[DFT (r2SCAN)] α-quartz SiO2, (v_Si–P_Si) defect complex, charge -3, C1 symmetry, atom: the defect's P, with 4 O as neighbours (remark: further local modes may be missing): largest eigenvalue of the on-site force-constant matrix (all other atoms held fixed) = 94.5 eV/Å², intermediate principal value of the onsite force-constant tensor Φii (all other atoms clamped) = 50.0 eV/Å², self-force constant along the softest principal axis with the rest of the lattice frozen = 47.4 eV/Å²
[transition-state theory with Eckart tunneling on ωB97M-V//ωB97X-D3(BJ)] Ni(CO)3 + N2O → NiO(CO)3 + N2 (O transfer, gas phase) (remark: this method missed its lab check on rates; needs a change of spin, so may be far slower; a far lower saddle may exist; a path in another spin may be far faster): log10 reaction probability per collision (100 °C, triplet channel, high-pressure limit) = -31.4, log10 reaction probability per collision (200 °C, triplet channel, high-pressure limit) = -25.3, log10 reaction probability per collision (300 °C, triplet channel, high-pressure limit) = -21.4, log10 reaction probability per collision (400 °C, triplet channel, high-pressure limit) = -18.6
[DFT (r2SCAN)] B4C [#8], point defect H_C, lattice site of multiplicity 2 and Wyckoff letter a, bonded to 4 B, bond lengths averaging 1.56 Å: hydrogen Bader net charge at a total defect charge of +1 = -0.72 e, hydrogen Bader net charge at a total defect charge of 0 = -0.77 e, hydrogen Bader net charge at a total defect charge of -1 = -0.62 e
[rev-vdW-DF2] SiH(NMe2)3 adsorbed on bare TiN(100), molecularly adsorbed at 0.86 per nm² (remark: the same calculation in r2SCAN+rVV10 missed its lab check): binding energy to the surface (negative if bound) = -1.07 eV